Relaxed structures from a DFT study of Sn at the Σ7 (321)[-111] symmetric tilt grain boundary in fcc Ir

They can include metastable forms and reference structures, such as a clean host or a free molecule. Learned potentials proposed many of the starting structures, and made any amorphous part.

A periodic cell (Ir143Sn), relaxed in r2SCAN with the first 24 atoms held:
144
Lattice="8.8796 -4.1531 0 2.2199 8.3061 0 0 0 25.2326" pbc="T T T"
Ir 6.044 -2.515 0.535
Ir 3.824 1.638 0.535
Ir 1.605 5.791 0.535
Ir 3.997 -0.877 0.887
Ir 1.778 3.276 0.887
Ir 8.437 3.276 0.887
Ir 1.645 0.376 1.403
Ir 8.305 0.376 1.403
Ir 6.084 4.529 1.403
Ir 8.294 -2.226 1.959
Ir 6.074 1.927 1.959
Ir 3.854 6.08 1.959
Ir 4.964 -2.226 23.273
Ir 2.744 1.927 23.273
Ir 9.404 1.927 23.273
Ir 4.974 0.376 23.83
Ir 2.755 4.529 23.83
Ir 9.414 4.529 23.83
Ir 7.328 -0.877 24.346
Ir 5.107 3.276 24.346
Ir 2.888 7.429 24.346
Ir 0.495 1.638 24.697
Ir 7.154 1.638 24.697
Ir 4.934 5.791 24.697
Ir 6.109 -0.737 2.465
Ir 3.889 3.415 2.467
Ir 10.548 3.416 2.463
Ir 3.876 0.733 2.971
Ir 1.658 4.886 2.973
Ir 8.317 4.888 2.971
Ir 1.658 2.221 3.466
Ir 8.317 2.221 3.465
Ir 6.097 6.373 3.468
Ir 1.666 -0.444 3.994
Ir 8.33 -0.438 3.989
Ir 6.108 3.715 3.992
Ir 8.324 -3.109 4.496
Ir 6.103 1.041 4.498
Ir 3.885 5.192 4.5
Ir 6.112 -1.633 5.032
Ir 3.894 2.521 5.032
Ir 10.55 2.521 5.026
Ir 3.892 -0.149 5.546
Ir 1.673 3.997 5.547
Ir 8.33 3.998 5.538
Ir 1.659 1.335 6.024
Ir 8.32 1.335 6.02
Ir 6.1 5.485 6.025
Ir 8.337 -1.326 6.566
Ir 6.117 2.83 6.573
Ir 3.899 6.988 6.56
Ir 10.545 4.319 7.05
Ir 6.11 0.166 7.052
Ir 3.884 4.323 7.064
Ir 1.666 5.803 7.549
Ir 6.104 -2.515 7.557
Ir 3.879 1.632 7.554
Ir 3.896 -1.045 8.097
Ir 1.682 3.128 8.105
Ir 8.334 3.121 8.097
Ir 8.31 0.446 8.593
Ir 1.671 0.454 8.605
Ir 6.101 4.601 8.615
Ir 8.345 -2.211 9.119
Ir 6.114 1.939 9.124
Ir 3.91 6.108 9.13
Ir 6.131 -0.732 9.618
Ir 3.9 3.406 9.619
Ir 10.564 3.424 9.623
Ir 3.892 0.738 10.122
Ir 1.629 4.921 10.081
Ir 8.333 4.91 10.125
Ir 8.344 2.234 10.649
Ir 6.154 6.384 10.637
Ir 1.711 2.245 10.67
Ir 8.372 -0.383 11.207
Ir 1.695 -0.342 11.2
Ir 6.174 3.756 11.191
Ir 8.242 -3.21 11.674
Ir 6.04 0.886 11.691
Sn 3.652 4.976 11.885
Ir 6.174 -1.63 12.07
Ir 3.974 2.415 12.092
Ir 10.551 2.587 12.063
Ir 5.089 6.699 13.13
Ir 9.487 -1.628 13.167
Ir 7.28 2.513 13.165
Ir 9.355 0.898 13.54
Ir 7.124 5.042 13.521
Ir 2.668 0.9 13.577
Ir 5.04 -0.379 14.024
Ir 2.772 3.659 14.146
Ir 9.448 3.763 14.055
Ir 7.237 -1.934 14.577
Ir 5.019 2.217 14.581
Ir 2.787 6.361 14.568
Ir 0.543 0.728 15.104
Ir 7.217 0.732 15.096
Ir 4.987 4.894 15.083
Ir 2.778 -0.753 15.607
Ir 9.429 -0.757 15.619
Ir 7.214 3.414 15.602
Ir 4.995 -2.225 16.099
Ir 9.439 1.927 16.101
Ir 2.773 1.897 16.155
Ir 4.997 0.435 16.624
Ir 2.773 4.592 16.634
Ir 9.427 4.592 16.631
Ir 7.208 -1.049 17.135
Ir 4.995 3.111 17.135
Ir 2.777 7.254 17.134
Ir 0.544 1.626 17.679
Ir 7.206 1.631 17.667
Ir 4.984 5.78 17.673
Ir 2.77 0.144 18.183
Ir 9.428 0.155 18.177
Ir 7.206 4.306 18.175
Ir 4.997 -1.337 18.661
Ir 2.78 2.82 18.673
Ir 9.44 2.818 18.66
Ir 7.203 -2.831 19.207
Ir 4.986 1.322 19.205
Ir 2.764 5.475 19.212
Ir 0.556 -0.169 19.691
Ir 7.216 -0.164 19.689
Ir 4.996 3.986 19.696
Ir 9.436 -1.642 20.2
Ir 7.218 2.511 20.195
Ir 4.998 6.659 20.201
Ir 2.771 1.031 20.733
Ir 9.431 1.034 20.733
Ir 7.21 5.187 20.734
Ir 4.997 -0.447 21.241
Ir 2.776 3.706 21.244
Ir 9.436 3.706 21.241
Ir 7.205 -1.938 21.765
Ir 4.985 2.213 21.766
Ir 2.764 6.369 21.771
Ir 0.545 0.731 22.26
Ir 7.204 0.731 22.26
Ir 4.984 4.882 22.263
Ir 2.778 -0.744 22.764
Ir 9.437 -0.742 22.765
Ir 7.218 3.41 22.765

A periodic cell (Ir143Sn), relaxed in r2SCAN with the first 24 atoms held:
144
Lattice="8.8796 -4.1531 0 2.2199 8.3061 0 0 0 25.2326" pbc="T T T"
Ir 6.044 -2.515 0.535
Ir 3.824 1.638 0.535
Ir 1.605 5.791 0.535
Ir 3.997 -0.877 0.887
Ir 1.778 3.276 0.887
Ir 8.437 3.276 0.887
Ir 1.645 0.376 1.403
Ir 8.305 0.376 1.403
Ir 6.084 4.529 1.403
Ir 8.294 -2.226 1.959
Ir 6.074 1.927 1.959
Ir 3.854 6.08 1.959
Ir 4.964 -2.226 23.273
Ir 2.744 1.927 23.273
Ir 9.404 1.927 23.273
Ir 4.974 0.376 23.83
Ir 2.755 4.529 23.83
Ir 9.414 4.529 23.83
Ir 7.328 -0.877 24.346
Ir 5.107 3.276 24.346
Ir 2.888 7.429 24.346
Ir 0.495 1.638 24.697
Ir 7.154 1.638 24.697
Ir 4.934 5.791 24.697
Ir 6.107 -0.739 2.468
Ir 3.886 3.415 2.468
Ir 10.546 3.414 2.464
Ir 3.876 0.736 2.973
Ir 1.655 4.888 2.974
Ir 8.313 4.888 2.972
Ir 1.652 2.222 3.469
Ir 8.311 2.218 3.467
Ir 6.092 6.375 3.469
Ir 1.661 -0.439 3.991
Ir 8.321 -0.439 3.991
Ir 6.1 3.716 3.991
Ir 8.317 -3.108 4.495
Ir 6.094 1.042 4.499
Ir 3.876 5.195 4.499
Ir 6.103 -1.63 5.037
Ir 3.884 2.522 5.036
Ir 10.545 2.529 5.033
Ir 3.882 -0.152 5.538
Ir 1.662 3.999 5.543
Ir 8.319 4.002 5.533
Ir 1.649 1.336 6.027
Ir 8.312 1.341 6.01
Ir 6.089 5.486 6.027
Ir 8.326 -1.321 6.575
Ir 6.108 2.83 6.574
Ir 3.892 6.985 6.571
Ir 10.532 4.314 7.047
Ir 6.097 0.173 7.06
Ir 3.878 4.32 7.06
Ir 6.095 -2.504 7.558
Ir 3.871 1.644 7.563
Ir 1.655 5.805 7.553
Ir 3.862 -1.035 8.093
Ir 1.653 3.122 8.107
Ir 8.322 3.128 8.086
Ir 1.644 0.455 8.608
Ir 8.305 0.464 8.576
Ir 6.094 4.605 8.612
Ir 8.32 -2.213 9.127
Ir 6.105 1.942 9.14
Ir 3.893 6.106 9.131
Ir 6.06 -0.734 9.605
Ir 3.885 3.426 9.635
Ir 10.539 3.431 9.633
Ir 3.86 0.752 10.123
Ir 1.692 4.921 10.09
Ir 8.319 4.926 10.127
Ir 1.687 2.223 10.649
Ir 8.328 2.3 10.645
Ir 6.11 6.385 10.656
Ir 1.688 -0.371 11.222
Ir 6.121 3.774 11.226
Sn 8.38 -0.28 11.321
Ir 5.925 0.903 11.736
Ir 3.767 5.043 11.726
Ir 8.195 -3.295 11.752
Ir 6.147 -1.651 12.072
Ir 3.93 2.533 12.08
Ir 10.609 2.513 12.064
Ir 9.536 -1.651 13.189
Ir 7.298 2.494 13.16
Ir 5.073 6.656 13.157
Ir 2.699 0.867 13.517
Ir 7.126 5.018 13.525
Ir 9.432 0.975 13.677
Ir 5.037 -0.392 14.034
Ir 9.475 3.749 14.03
Ir 2.823 3.767 14.041
Ir 7.26 -1.936 14.583
Ir 5.042 2.21 14.575
Ir 2.822 6.374 14.578
Ir 0.572 0.721 15.109
Ir 7.236 0.73 15.106
Ir 5.015 4.889 15.106
Ir 9.454 -0.755 15.626
Ir 2.806 -0.745 15.604
Ir 7.233 3.408 15.606
Ir 5.021 -2.23 16.102
Ir 2.798 1.922 16.099
Ir 9.452 1.926 16.157
Ir 5.012 0.437 16.632
Ir 2.795 4.584 16.634
Ir 9.449 4.589 16.626
Ir 7.232 -1.051 17.13
Ir 5.01 3.101 17.128
Ir 2.796 7.258 17.134
Ir 0.562 1.621 17.679
Ir 7.22 1.63 17.678
Ir 5.002 5.782 17.671
Ir 9.442 0.149 18.192
Ir 2.783 0.151 18.176
Ir 7.221 4.305 18.177
Ir 5.015 -1.337 18.66
Ir 2.795 2.815 18.661
Ir 9.454 2.82 18.669
Ir 7.216 -2.834 19.206
Ir 4.997 1.32 19.207
Ir 2.779 5.474 19.209
Ir 0.568 -0.17 19.695
Ir 7.225 -0.168 19.694
Ir 5.007 3.987 19.689
Ir 9.448 -1.645 20.2
Ir 7.228 2.512 20.199
Ir 5.009 6.663 20.198
Ir 2.779 1.032 20.734
Ir 9.441 1.034 20.737
Ir 7.22 5.186 20.732
Ir 5.003 -0.448 21.24
Ir 2.784 3.703 21.24
Ir 9.444 3.707 21.247
Ir 7.21 -1.939 21.766
Ir 4.991 2.215 21.765
Ir 2.771 6.367 21.769
Ir 0.551 0.73 22.261
Ir 7.21 0.731 22.261
Ir 4.989 4.883 22.259
Ir 2.782 -0.742 22.765
Ir 9.441 -0.744 22.766
Ir 7.221 3.411 22.765

A periodic cell (Ir143Sn), relaxed in r2SCAN with the first 24 atoms held:
144
Lattice="8.8796 -4.1531 0 2.2199 8.3061 0 0 0 25.2326" pbc="T T T"
Ir 6.044 -2.515 0.535
Ir 3.824 1.638 0.535
Ir 1.605 5.791 0.535
Ir 3.997 -0.877 0.887
Ir 1.778 3.276 0.887
Ir 8.437 3.276 0.887
Ir 1.645 0.376 1.403
Ir 8.305 0.376 1.403
Ir 6.084 4.529 1.403
Ir 8.294 -2.226 1.959
Ir 6.074 1.927 1.959
Ir 3.854 6.08 1.959
Ir 4.964 -2.226 23.273
Ir 2.744 1.927 23.273
Ir 9.404 1.927 23.273
Ir 4.974 0.376 23.83
Ir 2.755 4.529 23.83
Ir 9.414 4.529 23.83
Ir 7.328 -0.877 24.346
Ir 5.107 3.276 24.346
Ir 2.888 7.429 24.346
Ir 0.495 1.638 24.697
Ir 7.154 1.638 24.697
Ir 4.934 5.791 24.697
Ir 6.112 -0.739 2.468
Ir 3.893 3.415 2.469
Ir 10.551 3.415 2.466
Ir 3.88 0.736 2.974
Ir 1.661 4.883 2.975
Ir 8.322 4.887 2.974
Ir 1.66 2.218 3.465
Ir 8.321 2.219 3.468
Ir 6.1 6.372 3.465
Ir 1.676 -0.438 3.99
Ir 8.332 -0.441 3.994
Ir 6.114 3.71 3.992
Ir 8.333 -3.113 4.504
Ir 6.11 1.038 4.502
Ir 3.894 5.198 4.505
Ir 6.121 -1.633 5.034
Ir 3.901 2.517 5.038
Ir 10.56 2.522 5.03
Ir 3.898 -0.156 5.543
Ir 1.683 4.004 5.524
Ir 8.341 3.992 5.54
Ir 1.668 1.331 6.031
Ir 8.327 1.33 6.03
Ir 6.119 5.484 6.024
Ir 8.35 -1.323 6.573
Ir 6.127 2.827 6.576
Ir 3.908 6.967 6.559
Ir 6.12 0.162 7.061
Ir 3.895 4.311 7.057
Ir 10.56 4.319 7.061
Ir 6.102 -2.522 7.557
Ir 3.891 1.642 7.574
Ir 1.677 5.794 7.558
Ir 3.907 -1.033 8.102
Ir 1.695 3.124 8.072
Ir 8.351 3.122 8.102
Ir 1.688 0.432 8.593
Ir 8.35 0.442 8.616
Ir 6.132 4.611 8.605
Ir 8.331 -2.219 9.128
Ir 6.14 1.938 9.142
Ir 3.909 6.091 9.128
Ir 6.146 -0.739 9.628
Ir 3.967 3.44 9.616
Ir 10.575 3.441 9.642
Ir 3.949 0.725 10.116
Ir 1.677 4.933 10.108
Ir 8.336 4.903 10.134
Ir 8.366 2.239 10.657
Ir 6.142 6.392 10.652
Sn 1.691 2.242 10.791
Ir 1.686 -0.433 11.193
Ir 8.346 -0.343 11.229
Ir 6.158 3.793 11.204
Ir 6.019 0.867 11.723
Ir 3.772 5.003 11.734
Ir 8.154 -3.326 11.777
Ir 6.165 -1.644 12.08
Ir 4.024 2.508 12.113
Ir 10.609 2.49 12.096
Ir 9.42 -1.645 13.208
Ir 7.262 2.515 13.16
Ir 5.049 6.663 13.159
Ir 2.648 0.885 13.52
Ir 9.304 0.876 13.529
Ir 7.1 5.034 13.514
Ir 5.004 -0.375 14.016
Ir 2.78 3.764 14.022
Ir 9.447 3.761 14.043
Ir 7.193 -1.942 14.607
Ir 5.015 2.22 14.598
Ir 2.793 6.372 14.582
Ir 0.534 0.732 15.111
Ir 7.195 0.735 15.101
Ir 4.976 4.887 15.094
Ir 2.766 -0.738 15.598
Ir 9.427 -0.735 15.618
Ir 7.212 3.415 15.6
Ir 4.978 -2.222 16.105
Ir 2.767 1.931 16.098
Ir 9.43 1.93 16.107
Ir 4.977 0.442 16.624
Ir 2.76 4.591 16.623
Ir 9.417 4.59 16.634
Ir 7.2 -1.041 17.136
Ir 4.986 3.113 17.133
Ir 2.765 7.259 17.136
Ir 0.538 1.633 17.671
Ir 7.198 1.634 17.669
Ir 4.976 5.787 17.667
Ir 2.76 0.156 18.174
Ir 9.42 0.155 18.18
Ir 7.199 4.309 18.175
Ir 4.992 -1.331 18.661
Ir 2.775 2.821 18.659
Ir 9.434 2.82 18.665
Ir 7.196 -2.828 19.206
Ir 4.977 1.325 19.203
Ir 2.756 5.475 19.206
Ir 0.551 -0.163 19.69
Ir 7.21 -0.162 19.692
Ir 4.99 3.991 19.69
Ir 9.434 -1.641 20.198
Ir 7.213 2.514 20.196
Ir 4.993 6.666 20.195
Ir 2.767 1.035 20.731
Ir 9.425 1.034 20.736
Ir 7.206 5.188 20.733
Ir 4.992 -0.445 21.239
Ir 2.773 3.707 21.24
Ir 9.432 3.707 21.24
Ir 7.202 -1.937 21.765
Ir 4.982 2.216 21.764
Ir 2.762 6.369 21.765
Ir 0.543 0.731 22.26
Ir 7.202 0.731 22.262
Ir 4.982 4.885 22.26
Ir 2.776 -0.742 22.763
Ir 9.436 -0.742 22.766
Ir 7.215 3.412 22.764

A periodic cell (Ir143Sn), relaxed in r2SCAN with the first 24 atoms held:
144
Lattice="8.8796 -4.1531 0 2.2199 8.3061 0 0 0 25.2326" pbc="T T T"
Ir 6.044 -2.515 0.535
Ir 3.824 1.638 0.535
Ir 1.605 5.791 0.535
Ir 3.997 -0.877 0.887
Ir 1.778 3.276 0.887
Ir 8.437 3.276 0.887
Ir 1.645 0.376 1.403
Ir 8.305 0.376 1.403
Ir 6.084 4.529 1.403
Ir 8.294 -2.226 1.959
Ir 6.074 1.927 1.959
Ir 3.854 6.08 1.959
Ir 4.964 -2.226 23.273
Ir 2.744 1.927 23.273
Ir 9.404 1.927 23.273
Ir 4.974 0.376 23.83
Ir 2.755 4.529 23.83
Ir 9.414 4.529 23.83
Ir 7.328 -0.877 24.346
Ir 5.107 3.276 24.346
Ir 2.888 7.429 24.346
Ir 0.495 1.638 24.697
Ir 7.154 1.638 24.697
Ir 4.934 5.791 24.697
Ir 6.107 -0.742 2.468
Ir 3.889 3.412 2.467
Ir 10.549 3.412 2.468
Ir 3.877 0.73 2.973
Ir 1.658 4.885 2.972
Ir 8.318 4.885 2.972
Ir 1.657 2.213 3.465
Ir 8.315 2.215 3.468
Ir 6.095 6.369 3.468
Ir 1.67 -0.445 3.991
Ir 8.328 -0.443 3.984
Ir 6.109 3.709 3.992
Ir 8.322 -3.122 4.504
Ir 6.103 1.035 4.498
Ir 3.883 5.188 4.499
Ir 6.111 -1.64 5.035
Ir 3.888 2.512 5.033
Ir 10.551 2.51 5.031
Ir 3.887 -0.165 5.543
Ir 1.67 3.988 5.535
Ir 8.328 3.987 5.539
Ir 1.662 1.331 6.029
Ir 8.319 1.322 6.029
Ir 6.097 5.477 6.025
Ir 8.334 -1.333 6.559
Ir 6.118 2.82 6.566
Ir 3.897 6.971 6.576
Ir 10.546 4.31 7.039
Ir 6.105 0.15 7.052
Ir 3.884 4.307 7.055
Ir 6.099 -2.524 7.559
Ir 3.89 1.629 7.559
Ir 1.66 5.783 7.555
Ir 3.893 -1.049 8.104
Ir 1.675 3.102 8.092
Ir 8.328 3.105 8.107
Ir 1.674 0.434 8.604
Ir 8.332 0.438 8.605
Ir 6.107 4.59 8.601
Ir 8.331 -2.229 9.101
Ir 6.102 1.918 9.109
Ir 3.883 6.079 9.135
Ir 6.119 -0.743 9.628
Ir 3.895 3.409 9.624
Ir 10.533 3.43 9.581
Ir 3.905 0.748 10.127
Ir 1.674 4.871 10.095
Ir 8.334 4.879 10.128
Ir 1.684 2.214 10.664
Ir 8.297 2.188 10.659
Ir 6.13 6.362 10.664
Ir 1.773 -0.371 11.197
Ir 8.361 -0.413 11.207
Ir 6.153 3.753 11.203
Ir 8.261 -3.152 11.618
Ir 6.007 0.881 11.716
Ir 3.862 5.044 11.687
Ir 6.159 -1.64 12.077
Ir 3.951 2.518 12.074
Sn 1.808 6.71 12.15
Ir 9.526 -1.646 13.176
Ir 7.264 2.534 13.174
Ir 5.075 6.683 13.181
Ir 2.687 0.893 13.532
Ir 9.252 0.855 13.489
Ir 7.112 5.048 13.529
Ir 5.035 -0.365 14.029
Ir 2.801 3.789 14.023
Ir 9.432 3.796 14.087
Ir 7.255 -1.913 14.573
Ir 5.016 2.242 14.58
Ir 2.849 6.379 14.665
Ir 0.552 0.742 15.103
Ir 7.199 0.758 15.116
Ir 5 4.9 15.109
Ir 2.795 -0.719 15.618
Ir 9.444 -0.72 15.601
Ir 7.216 3.429 15.615
Ir 5.011 -2.208 16.101
Ir 2.787 1.949 16.105
Ir 9.454 1.939 16.099
Ir 4.996 0.456 16.628
Ir 2.773 4.592 16.641
Ir 9.437 4.61 16.641
Ir 7.219 -1.027 17.133
Ir 5 3.122 17.141
Ir 2.783 7.282 17.155
Ir 7.215 1.647 17.674
Ir 0.553 1.651 17.672
Ir 4.995 5.798 17.676
Ir 2.775 0.171 18.181
Ir 9.433 0.167 18.179
Ir 7.214 4.321 18.181
Ir 5.006 -1.319 18.661
Ir 2.784 2.829 18.669
Ir 9.446 2.833 18.666
Ir 7.208 -2.818 19.208
Ir 4.988 1.335 19.21
Ir 2.771 5.487 19.212
Ir 0.56 -0.152 19.698
Ir 7.221 -0.154 19.691
Ir 5.002 3.998 19.694
Ir 9.441 -1.634 20.201
Ir 7.222 2.521 20.199
Ir 5.004 6.674 20.199
Ir 2.775 1.04 20.738
Ir 9.435 1.042 20.733
Ir 7.215 5.196 20.734
Ir 4.999 -0.44 21.243
Ir 2.779 3.712 21.243
Ir 9.439 3.714 21.241
Ir 7.207 -1.932 21.767
Ir 4.988 2.22 21.767
Ir 2.768 6.374 21.768
Ir 0.548 0.736 22.264
Ir 7.208 0.735 22.26
Ir 4.988 4.888 22.261
Ir 2.78 -0.739 22.767
Ir 9.439 -0.739 22.765
Ir 7.219 3.415 22.766

A periodic cell (Ir143Sn), relaxed in r2SCAN with the first 24 atoms held:
144
Lattice="8.8796 -4.1531 0 2.2199 8.3061 0 0 0 25.2326" pbc="T T T"
Ir 6.044 -2.515 0.535
Ir 3.824 1.638 0.535
Ir 1.605 5.791 0.535
Ir 3.997 -0.877 0.887
Ir 1.778 3.276 0.887
Ir 8.437 3.276 0.887
Ir 1.645 0.376 1.403
Ir 8.305 0.376 1.403
Ir 6.084 4.529 1.403
Ir 8.294 -2.226 1.959
Ir 6.074 1.927 1.959
Ir 3.854 6.08 1.959
Ir 4.964 -2.226 23.273
Ir 2.744 1.927 23.273
Ir 9.404 1.927 23.273
Ir 4.974 0.376 23.83
Ir 2.755 4.529 23.83
Ir 9.414 4.529 23.83
Ir 7.328 -0.877 24.346
Ir 5.107 3.276 24.346
Ir 2.888 7.429 24.346
Ir 0.495 1.638 24.697
Ir 7.154 1.638 24.697
Ir 4.934 5.791 24.697
Ir 6.107 -0.739 2.469
Ir 3.888 3.411 2.47
Ir 10.548 3.415 2.466
Ir 3.877 0.734 2.975
Ir 1.66 4.891 2.976
Ir 8.318 4.888 2.976
Ir 1.656 2.218 3.472
Ir 8.313 2.221 3.466
Ir 6.096 6.373 3.468
Ir 1.667 -0.44 3.996
Ir 8.334 -0.431 3.973
Ir 6.109 3.71 3.994
Ir 8.322 -3.113 4.502
Ir 6.102 1.039 4.506
Ir 3.889 5.19 4.502
Ir 6.109 -1.633 5.036
Ir 3.891 2.517 5.044
Ir 10.548 2.503 5.026
Ir 3.892 -0.158 5.548
Ir 1.671 3.991 5.546
Ir 8.332 3.994 5.542
Ir 1.652 1.331 6.041
Ir 8.315 1.332 6.034
Ir 6.08 5.478 6.025
Ir 8.334 -1.317 6.545
Ir 6.119 2.83 6.582
Ir 3.895 6.979 6.577
Ir 10.548 4.293 7.035
Ir 6.109 0.158 7.068
Ir 3.892 4.321 7.062
Ir 6.069 -2.521 7.552
Ir 3.884 1.638 7.575
Ir 1.658 5.795 7.572
Ir 3.896 -1.04 8.105
Ir 1.699 3.136 8.093
Ir 8.334 3.147 8.112
Ir 1.692 0.417 8.614
Ir 8.317 0.496 8.61
Ir 6.098 4.6 8.624
Ir 3.894 6.087 9.145
Sn 8.329 -2.203 9.19
Ir 6.112 1.946 9.153
Ir 3.893 3.425 9.643
Ir 6.076 -0.699 9.654
Ir 10.554 3.387 9.656
Ir 3.871 0.755 10.156
Ir 1.654 4.872 10.161
Ir 8.285 4.885 10.174
Ir 1.721 2.241 10.697
Ir 8.356 2.239 10.667
Ir 6.127 6.383 10.664
Ir 1.678 -0.371 11.218
Ir 6.117 3.778 11.231
Ir 8.35 -0.323 11.29
Ir 3.772 5.03 11.735
Ir 8.209 -3.304 11.818
Ir 5.975 0.874 11.759
Ir 6.17 -1.639 12.085
Ir 3.955 2.523 12.095
Ir 10.606 2.494 12.096
Ir 9.512 -1.64 13.173
Ir 7.283 2.511 13.159
Ir 5.06 6.668 13.155
Ir 2.672 0.877 13.515
Ir 9.333 0.879 13.536
Ir 7.112 5.031 13.516
Ir 5.021 -0.383 14.03
Ir 2.807 3.775 14.036
Ir 9.456 3.762 14.04
Ir 7.253 -1.932 14.581
Ir 5.029 2.224 14.577
Ir 2.813 6.376 14.585
Ir 0.558 0.736 15.101
Ir 7.215 0.737 15.1
Ir 5 4.894 15.096
Ir 2.79 -0.738 15.6
Ir 9.45 -0.738 15.611
Ir 7.226 3.415 15.6
Ir 5.01 -2.221 16.097
Ir 2.789 1.932 16.099
Ir 9.448 1.93 16.103
Ir 4.996 0.442 16.62
Ir 2.779 4.594 16.625
Ir 9.436 4.593 16.624
Ir 7.221 -1.042 17.128
Ir 5.002 3.111 17.127
Ir 2.782 7.265 17.13
Ir 0.553 1.635 17.669
Ir 7.213 1.635 17.667
Ir 4.994 5.788 17.667
Ir 2.774 0.156 18.172
Ir 9.435 0.157 18.177
Ir 7.214 4.31 18.173
Ir 5.007 -1.33 18.657
Ir 2.788 2.822 18.658
Ir 9.447 2.823 18.658
Ir 7.209 -2.828 19.203
Ir 4.99 1.325 19.203
Ir 2.77 5.479 19.205
Ir 0.561 -0.162 19.689
Ir 7.222 -0.161 19.688
Ir 5.002 3.991 19.687
Ir 9.443 -1.64 20.195
Ir 7.223 2.514 20.194
Ir 5.003 6.666 20.194
Ir 2.775 1.036 20.73
Ir 9.435 1.036 20.732
Ir 7.215 5.19 20.731
Ir 4.999 -0.445 21.237
Ir 2.78 3.707 21.238
Ir 9.439 3.708 21.239
Ir 7.207 -1.936 21.764
Ir 4.987 2.217 21.764
Ir 2.767 6.37 21.765
Ir 0.548 0.732 22.259
Ir 7.207 0.733 22.259
Ir 4.987 4.885 22.259
Ir 2.779 -0.742 22.763
Ir 9.439 -0.742 22.763
Ir 7.219 3.412 22.764

A periodic cell (Ir143Sn), relaxed in r2SCAN with the first 24 atoms held:
144
Lattice="8.8796 -4.1531 0 2.2199 8.3061 0 0 0 25.2326" pbc="T T T"
Ir 6.044 -2.515 0.535
Ir 3.824 1.638 0.535
Ir 1.605 5.791 0.535
Ir 3.997 -0.877 0.887
Ir 1.778 3.276 0.887
Ir 8.437 3.276 0.887
Ir 1.645 0.376 1.403
Ir 8.305 0.376 1.403
Ir 6.084 4.529 1.403
Ir 8.294 -2.226 1.959
Ir 6.074 1.927 1.959
Ir 3.854 6.08 1.959
Ir 4.964 -2.226 23.273
Ir 2.744 1.927 23.273
Ir 9.404 1.927 23.273
Ir 4.974 0.376 23.83
Ir 2.755 4.529 23.83
Ir 9.414 4.529 23.83
Ir 7.328 -0.877 24.346
Ir 5.107 3.276 24.346
Ir 2.888 7.429 24.346
Ir 0.495 1.638 24.697
Ir 7.154 1.638 24.697
Ir 4.934 5.791 24.697
Ir 6.108 -0.742 2.468
Ir 3.889 3.41 2.471
Ir 10.548 3.408 2.475
Ir 3.875 0.728 2.973
Ir 1.656 4.879 2.973
Ir 8.314 4.884 2.975
Ir 1.656 2.214 3.465
Ir 8.312 2.214 3.466
Ir 6.095 6.365 3.47
Ir 1.672 -0.441 3.995
Ir 8.329 -0.445 3.995
Ir 6.109 3.706 3.994
Ir 8.322 -3.117 4.5
Ir 6.102 1.034 4.499
Ir 3.882 5.184 4.502
Ir 6.112 -1.646 5.036
Ir 3.891 2.51 5.039
Ir 10.553 2.517 5.016
Ir 3.898 -0.167 5.546
Ir 1.669 3.986 5.548
Ir 8.33 3.983 5.547
Ir 1.656 1.311 6.023
Ir 8.316 1.321 6.032
Ir 6.097 5.47 6.032
Ir 8.339 -1.338 6.569
Ir 6.118 2.813 6.58
Ir 3.897 6.963 6.573
Ir 6.092 0.142 7.058
Ir 3.878 4.303 7.065
Ir 10.543 4.302 7.065
Ir 1.66 5.79 7.547
Ir 6.103 -2.525 7.569
Ir 3.88 1.621 7.564
Ir 3.898 -1.046 8.1
Ir 1.677 3.089 8.087
Ir 8.338 3.101 8.111
Ir 1.664 0.425 8.608
Ir 8.296 0.435 8.595
Ir 6.109 4.583 8.613
Ir 8.332 -2.214 9.133
Ir 6.124 1.916 9.138
Ir 3.915 6.079 9.103
Ir 6.109 -0.744 9.641
Ir 3.941 3.367 9.63
Ir 10.55 3.423 9.641
Ir 3.885 0.726 10.141
Ir 8.322 4.886 10.137
Sn 1.661 4.827 10.256
Ir 1.669 2.143 10.687
Ir 8.308 2.247 10.684
Ir 6.124 6.363 10.668
Ir 1.7 -0.447 11.201
Ir 8.305 -0.429 11.234
Ir 6.133 3.76 11.215
Ir 8.225 -3.236 11.706
Ir 5.999 0.877 11.725
Ir 3.864 5.065 11.735
Ir 6.148 -1.649 12.088
Ir 3.947 2.517 12.083
Ir 10.622 2.576 12.138
Ir 9.508 -1.636 13.175
Ir 7.276 2.523 13.168
Ir 5.08 6.697 13.184
Ir 2.672 0.898 13.526
Ir 9.319 0.885 13.508
Ir 7.101 5.036 13.519
Ir 5.028 -0.359 14.033
Ir 2.805 3.795 14.02
Ir 9.439 3.789 14.054
Ir 7.25 -1.914 14.583
Ir 5.024 2.239 14.579
Ir 2.82 6.392 14.591
Ir 0.548 0.748 15.099
Ir 7.214 0.752 15.099
Ir 4.991 4.906 15.102
Ir 2.785 -0.717 15.613
Ir 9.443 -0.716 15.602
Ir 7.221 3.431 15.607
Ir 5.006 -2.207 16.098
Ir 2.784 1.946 16.098
Ir 9.448 1.945 16.095
Ir 4.995 0.456 16.625
Ir 2.772 4.603 16.625
Ir 9.433 4.609 16.629
Ir 7.219 -1.027 17.131
Ir 4.997 3.125 17.13
Ir 2.78 7.278 17.133
Ir 0.55 1.648 17.668
Ir 7.211 1.646 17.669
Ir 4.99 5.8 17.671
Ir 2.773 0.169 18.176
Ir 9.432 0.168 18.176
Ir 7.211 4.32 18.174
Ir 5.005 -1.32 18.658
Ir 2.783 2.832 18.658
Ir 9.446 2.833 18.658
Ir 7.207 -2.818 19.206
Ir 4.988 1.336 19.205
Ir 2.767 5.487 19.204
Ir 0.56 -0.153 19.69
Ir 7.219 -0.153 19.689
Ir 4.999 3.999 19.689
Ir 9.441 -1.632 20.196
Ir 7.221 2.521 20.196
Ir 5.001 6.675 20.195
Ir 2.774 1.043 20.732
Ir 9.433 1.043 20.731
Ir 7.214 5.196 20.731
Ir 4.998 -0.44 21.238
Ir 2.778 3.714 21.239
Ir 9.438 3.714 21.238
Ir 7.206 -1.931 21.766
Ir 4.987 2.221 21.764
Ir 2.766 6.374 21.765
Ir 0.547 0.736 22.26
Ir 7.206 0.736 22.259
Ir 4.987 4.889 22.259
Ir 2.778 -0.739 22.764
Ir 9.438 -0.739 22.764
Ir 7.218 3.414 22.763
